Computed values

- CsCl-type ZrRu: HISS density of electronic states g(E) within roughly 0.4 eV on either side of the Fermi level 0.165 states/eV per atom, maximum zone-centre phonon frequency ω_max of the modelled cell 242.5 cm-1
- Ti3VMo2Ru2N4 [C2]: r²SCAN density of electronic states g(E) within roughly 0.4 eV on either side of the Fermi level 0.605 states/eV per atom, maximum zone-centre phonon frequency ω_max of the modelled cell 660.5 cm-1, enthalpy of mixing ΔH_mix from the Imm2 end members Ti2MoRuN2 and V2MoRuN2 8.068 meV atom⁻¹
- Ti4MoWAl6 [C2/m]: HSE density of electronic states g(E) within roughly 0.4 eV on either side of the Fermi level 0.482 states/eV per atom, VRH shear modulus G 70.13 GPa, Young's modulus (Voigt–Reuss–Hill average) 180.9 GPa, VRH Poisson's ratio 0.290, polycrystalline P-wave velocity 6.482 km s⁻¹, isotropic aggregate V_S 3.528 km s⁻¹
- Nb3SnS7Se [P3m1]: BEEF-vdW density of electronic states g(E) within roughly 0.4 eV on either side of the Fermi level 0.591 states/eV per atom
- WPt [P-1]: HSE density of electronic states g(E) within roughly 0.4 eV on either side of the Fermi level 0.442 states/eV per atom
- MgAgS2O6 [C2/m]: GGA-PBEsol density of electronic states g(E) within roughly 0.4 eV on either side of the Fermi level 0.252 states/eV per atom, maximum zone-centre phonon frequency ω_max of the modelled cell 1089 cm-1
- Ag3Cu2 [Fmmm]: BEEF-vdW density of electronic states g(E) within roughly 0.4 eV on either side of the Fermi level 0.279 states/eV per atom
- WHfMo2S8 [P-6m2], at the lattice parameters of WTiMo2S8: r2SCAN+D3(BJ) density of electronic states g(E) within roughly 0.4 eV on either side of the Fermi level 0.098 states/eV per atom